Computed values

Crystal & Symmetry & System & Method & Remark & Result \\
\hline
monoclinic C6H4N10S2Zn & C2/c & electron carriers & r2SCAN + spin-orbit coupling & The undoped crystal's own electrons and holes change the coefficient by 10 μV/K or more up to 10¹⁸ per cm³ at 900 K, and the second set's often at heavier doping and lower temperature too. Those values hang on the gap, and on giving electrons and holes the same relaxation time. r2SCAN usually makes a gap too narrow. HSE06 gives these bands a gap of 2.39 eV & maximum power factor per unit relaxation time (PF/τ) at 300 K 4.3 ×10¹⁰ W/(m K² s); maximum power factor per unit relaxation time (PF/τ) at 600 K 5.1 ×10¹⁰ W/(m K² s); maximum power factor per unit relaxation time (PF/τ) at 900 K 4.3 ×10¹⁰ W/(m K² s) \\
rhombohedral KNO3 & R3m & - & r2SCAN meta-GGA & signs depend on the cell's orientation & piezoelectric stress coefficient e15 0.09 C/m²; piezoelectric stress coefficient e22 0.03 C/m²; piezoelectric stress coefficient e31 -0.05 C/m²; piezoelectric stress coefficient e33 -0.29 C/m² \\
GaAlTe2 & P-6m2 & at 600 K & r2SCAN+rVV10 & - & median speed of the phonons responsible for heat conduction along the hardest heat-flow direction 1.5 km/s; median relaxation time of heat-carrying phonons along the lowest-κ direction 48 ps \\
Ag3TaTe4 & P-43m & holes & HSE06 + spin-orbit coupling & - & thermoelectric power at 900 K and a carrier density of 1e+18 cm⁻³ 642 uV/K; thermoelectric power at 900 K and a carrier density of 1e+19 cm⁻³ 445 uV/K; thermoelectric power at 900 K and a carrier density of 1e+20 cm⁻³ 255 uV/K; thermoelectric power at 900 K and a carrier density of 1e+21 cm⁻³ 100 uV/K \\
tetragonal calcium magnesium vanadium oxide CaMg30VO32 & P4/mmm & - & r2SCAN+U & - & per-axis rms displacement of Ca atoms from equilibrium at 298 K 0.056 Å; per-axis rms displacement of Mg atoms from equilibrium at 298 K 0.064 Å; per-axis rms displacement of V atoms from equilibrium at 298 K 0.053 Å; per-axis rms displacement of O atoms from equilibrium at 298 K 0.063 Å \\
orthorhombic SrB5O7F3 & Cmc2_1 & - & r2SCAN meta-GGA & signs depend on the cell's orientation & second harmonic generation (SHG) coefficient d31 -1.06 pm/V; second harmonic generation (SHG) coefficient d33 0.85 pm/V; second harmonic generation (SHG) coefficient d32 0.35 pm/V \\
triclinic In2O(PO4) & P-1 & - & r2SCAN meta-GGA & - & average on-site force constant of In 212 N/m; average on-site force constant of P 980 N/m; average on-site force constant of O 304 N/m \\
monoclinic strontium tantalum vanadium oxide SrTa2V2O11 & Cm & electron carriers & r2SCAN + spin-orbit coupling & - & thermoelectric power at 900 K and a carrier density of 1e+18 cm⁻³ -701 uV/K; thermoelectric power at 900 K and a carrier density of 1e+19 cm⁻³ -503 uV/K; thermoelectric power at 900 K and a carrier density of 1e+20 cm⁻³ -310 uV/K; thermoelectric power at 900 K and a carrier density of 1e+21 cm⁻³ -148 uV/K \\
tetragonal FePdTeO6 & P4_2nm & - & HSE06 hybrid DFT & - & ε∞ 6.51; refr. index 2.55; Δn 0.157; below-gap reflectance 0.191; electronic polarisability 15.5 Å³ per formula unit \\
B3 BeS & - & electron carriers & r2SCAN + spin-orbit coupling & - & thermoelectric power at 600 K and a carrier density of 1e+18 cm⁻³ -561 uV/K; thermoelectric power at 600 K and a carrier density of 1e+19 cm⁻³ -364 uV/K; thermoelectric power at 600 K and a carrier density of 1e+20 cm⁻³ -178 uV/K; thermoelectric power at 600 K and a carrier density of 1e+21 cm⁻³ -53 uV/K \\
monoclinic Ba3Sb2S7 & C2/c & - & r2SCAN and r2SCAN+rVV10 & - & static relative permittivity 11.2 \\
tetragonal terbium silver selenide TbAgSe2 & I4_1md & p-type carriers & r2SCAN + spin-orbit coupling & The undoped crystal's own electrons and holes change the coefficient by 10 μV/K or more up to 10¹⁸ per cm³ at 900 K, and the second set's often at heavier doping and lower temperature too. Those values hang on the gap, and on giving electrons and holes the same relaxation time. r2SCAN usually makes a gap too narrow. In the DFT code and without spin-orbit coupling, HSE06 gives these bands a gap of 1.43 eV & thermoelectric power at 300 K and a carrier density of 1e+18 cm⁻³ 561 uV/K; thermoelectric power at 300 K and a carrier density of 1e+19 cm⁻³ 364 uV/K; thermoelectric power at 300 K and a carrier density of 1e+20 cm⁻³ 176 uV/K; thermoelectric power at 300 K and a carrier density of 1e+21 cm⁻³ 34 uV/K \\